DFT results

Within rev-vdW-DF2//r²SCAN+rVV10, the removal of one surface atom as Si(g) on initially bare Si(100), with buckled dimers (p(2×2)), after adsorbing 10.2 N per nm² (1.18 nm² cell) (remark: not checked against measurements; a rebuilt layer, which a real surface needn't reach; an upper bound) is found to have a removal energy at the easiest site found, with any ligands taken from the surface of 3.88 eV.